DFT results

crystal; symmetry; functional; absorption cross section per unit volume of a small sphere in water from 400 to 700 nm [μm²/μm³]; absorption cross section per unit volume of a small sphere in water from 700 to 1350 nm [μm²/μm³]
Ca3CuAl3; C2/m; DFT (r2SCAN); 30; 5.0
BaMg4Au2; #136; DFT (r2SCAN); 18; 3.9
SrMgBi2; #129; r²SCAN+rVV10; 8.8; 14
La4SbP3; Pmmm; r²SCAN+rVV10; 11; 4.9
Mg8Ir4B; Fd-3m; DFT (r2SCAN); 17; 5.7
La2PdPtAu; #11; DFT (r2SCAN); 17; 7.0
ThNiSiH; #156; DFT (r2SCAN); 13; 9.0
Ir2FeGa; #123; DFT (r2SCAN); 9.5; 5.3
CuPtS2; #53; DFT (r2SCAN); 11; 3.7
La2Pd3Si2; #12; DFT (r2SCAN); 16; 5.3
MgSc6Te8; #225; r²SCAN+rVV10; 9.9; 15
LaScZn2Al2; #164; DFT (r2SCAN); 16; 6.6